Simulation summary

α-cristobalite SiO2(101) slab bearing 4.9 single silanols (≡Si-OH) per square nanometer of surface, band of the O-H stretch of OH bonded to Hf (the lower in wavenumber of 2 such; one mode per cell) at the reacting site after the step Hf-O-H* + SiH(NMe2)3 → Hf-O-SiH(NMe2)2* + HNMe2 (earlier: HfCl4 binds at O-H and loses Cl as HCl, then H2O replaces the grafted group's Cl with OH, releasing HCl (three times)), simulation cell of 1.6 nm² by GGA-PBEsol (remark: the product may have lower forms) => average length of the stretching bonds 0.972 Å
adsorbate-free Mo(110), band of the symmetric Mo-O stretch of O bonded to C and two Mo (mixed with the Mo-C stretch of C bonded to Co, three Mo and O; one mode per cell) at the reacting site after the step CoCp(CO)2 → Co(C5H5)(CO)* + CO*, simulation cell of 1.1 nm² by GGA-PBEsol (remark: the product may have lower forms) => average length of the stretching bonds 2.165 Å
amorphous HfO2 with 6.7 OH per nm², band of the O-H stretch of weakly hydrogen-bonded OH bonded to two Hf (one mode per cell) at the reacting site after the step O-H* + O-HfCl3* → (O)2HfCl2* + HCl (earlier: HfCl4 binds at O-H and loses Cl as HCl), 1.2 nm² cell by GGA-PBEsol (remark: one small patch, and a learned potential made the glass; the product may have lower forms) => average length of the stretching bonds 0.986 Å
AlN(10-10), with one NH2 on each top Al and one H on each top N, band of the antisymmetric N-H stretch of NH2 bonded to Al and Hf (one mode per cell) at the reacting site before the step N-H* + N-Hf(NH2)3* → (N)2Hf(NH2)2* + NH3 (earlier: HfCl4 binds at N-H and loses Cl as HCl, then NH3 replaces the grafted group's Cl with NH2, releasing HCl (three times)), 0.9 nm² cell by r2SCAN+rVV10 => average length of the stretching bonds 1.018 Å, bond-parallel Cartesian force constant k∥ between the two bonded atoms 39.7 eV/Å²
TiN(111) with a full layer of O on the sites of the next N layer and H on one O in three, band of the symmetric Mo-O stretch of O bonded to Mo (one mode per cell) at the reacting site after the step O-H* + MoO2Cl2 → O-MoO2Cl* + HCl, simulation cell of 0.9 nm² by r2SCAN+rVV10 (remark: an idealized termination; the product may have lower forms) => average length of the stretching bonds 1.703 Å, bond-parallel Cartesian force constant k∥ between the two bonded atoms 45.5 eV/Å²
(2×1)-reconstructed Ge(100) surface with each dimer capped by one OH and one H and all OH on the same side of the row, band of the Ge-O stretch of O bonded to Ge and Mo (mixed with the Mo-O stretch of O bonded to Ge and Mo; one mode per cell) at the reacting site after the step O-H* + MoO2Cl2 → O-MoO2Cl* + HCl, simulation cell of 1.3 nm² by r2SCAN+rVV10 (remark: the product may have lower forms) => average length of the stretching bonds 1.838 Å, bond-parallel Cartesian force constant k∥ between the two bonded atoms 11.9 eV/Å², weight of the assigned motion in the band 61 %
adsorbate-free Pt(111), band of the symmetric Pt-O stretch of O bonded to three Pt (mixed with the Pt-O stretch of O bonded to Pt and Ru; one mode per cell) at the reacting site after the step RuO4 → RuO3* + O*, simulation cell of 1.1 nm² by rev-vdW-DF2 (remark: the product may have lower forms) => average length of the stretching bonds 2.045 Å
a-InGaZnO4 (6.9 OH/nm²), band of the O-H stretch of OH bonded to Al (one mode per cell) at the reacting site after the step O-AlMe(OiPr)* + H2O → O-Al(OH)(OiPr)* + CH4 (earlier: AlMe2(OiPr) monomer binds at O-H and loses Me as CH4), simulation cell of 1.2 nm² by r2SCAN+rVV10 (remark: one small patch, and a learned potential made the glass; the product may have lower forms) => average length of the stretching bonds 0.955 Å, bond-parallel Cartesian force constant k∥ between the two bonded atoms 52.8 eV/Å²